DFT results

Task: estimate the r²SCAN+rVV10 and r²SCAN result for Ga$_{2}$Te$_{3}$ [Imm2].
Answer: maximum thickness-shear-mode (TSM) coupling coefficient k² 1.2 %, maximum e$_{31}$,f 0.10 C m⁻² and (e$_{31}$,f²/ε)_max 0.09 GPa

Task: estimate the r²SCAN+rVV10 result for ottemannite Sn$_{2}$S$_{3}$ (600 K).
Answer: median mean free path of heat-carrying phonons 6.3 nm, thermal-conductivity-weighted median phonon group velocity 1.8 km s⁻¹ and median phonon lifetime (heat-carrying modes) 3.5 ps

Q: What does r²SCAN+SOC give for holes in Ba3Zn3(TeO6)(PO4)2 [P321]?
A: The absolute Seebeck coefficient S(T = 600 K) at doping level N = 1e+18 cm⁻³ is 756 uV/K, the absolute Seebeck coefficient S(T = 600 K) at doping level N = 1e+19 cm⁻³ is 557 uV/K, the absolute Seebeck coefficient S(T = 600 K) at doping level N = 1e+20 cm⁻³ is 359 uV/K and the absolute Seebeck coefficient S(T = 600 K) at doping level N = 1e+21 cm⁻³ is 162 uV/K.

Task: estimate the r²SCAN+rVV10 result for Bi$_{2}$Ba$_{2}$O$_{2}$S$_{3}$ [C2/m].
Answer: average phonon frequency of the Ba atoms 100 1/cm, average phonon frequency of the Bi atoms 88 1/cm, average phonon frequency of the O atoms 369 1/cm and average phonon frequency of the S atoms 178 1/cm

Task: estimate the r²SCAN result for MgZn7Se8 [F-43m].
Answer: vibrational Helmholtz energy A$_{vib}$ at 50 K 29 meV/atom, vibrational Helmholtz energy A$_{vib}$ at 100 K 24 meV/atom, vibrational Helmholtz energy A$_{vib}$ at 200 K 3 meV/atom, vibrational Helmholtz energy A$_{vib}$ at 298 K -29 meV/atom, vibrational Helmholtz energy A$_{vib}$ at 600 K -169 meV/atom and vibrational Helmholtz energy A$_{vib}$ at 1000 K -416 meV/atom

Q: What does HSE06+SOC give for CuBaN [C2/c]?
A: The intrinsic Seebeck coefficient at 300 K with DOS scattering is -866 uV/K, the intrinsic Seebeck coefficient at 600 K with DOS scattering is -490 uV/K and the intrinsic Seebeck coefficient at 900 K with DOS scattering is -342 uV/K.

Q: What does r²SCAN give for CuBS$_{2}$ [P2$_{1}$]?
A: The total (electronic + ionic) dielectric constant is 9.7.

Q: What does r²SCAN give for BaMoO3(SeO3) [P21/c] (at 300 K)?
A: The frequency at which the normalised accumulated lattice thermal conductivity reaches 50% is 43 1/cm and the frequency at which the normalised accumulated lattice thermal conductivity reaches 90% is 319 1/cm.

Task: estimate the r²SCAN result for ZnLi$_{2}$GeO$_{4}$ [Pmn2$_{1}$] (600 K).
Answer: median v$_{g}$ of heat-carrying phonons along the direction of lowest κ 2.2 km s⁻¹ and median relaxation time τ of the heat carriers in the most thermally resistive direction 12 ps

Task: estimate the r²SCAN result for IrLaBa$_{2}$O$_{6}$ [R$\bar{3}$].
Answer: volume per atom 15.7 Å³ per atom

Q: What does r²SCAN+U and HSE06 give for K2Li3FeO4 [P21/c]?
A: The highest infrared-active longitudinal optical mode frequency is 705 1/cm.

Q: What does r²SCAN give for Ca3VN3 [Cmcm] (at 300 K)?
A: The 3rd-order/2nd-order force ratio in percent for thermal displacements with classical statistics is 15, the 100 × τ$_{4ph}$⁻¹/τ$_{total}$⁻¹ for heat-carrying modes is 11 and the percent of lattice heat conduction due to interband phonon tunneling is 5.